Within r2SCAN, substitutional H on the O site (HO) in monoclinic HfO2 [P2_1/c] (threefold O site, charge -1, H relaxed off the site) is found to have a distance from H to O (the 4th nearest O among the neighbors of H and of its starting site) of 2.62 Å and a stretching force constant between H and O (the 4th nearest O among the neighbors of H and of its starting site) of 0.7 eV/Å².